First-principles data

G0W0@r2SCAN gives Nb2Mo2O11 (space group C2/m) a quasi-particle gap from single-shot GW of 3.70 eV.

G0W0@r2SCAN predicts that GaCdTlS4 (space group I-4, tetragonal) has a quasi-particle gap from single-shot GW of 2.47 eV.

G0W0@r2SCAN gives Sn2GeS6 (space group P-31m, trigonal) (against: ZnO) a quasi-particle gap from single-shot GW of 2.34 eV.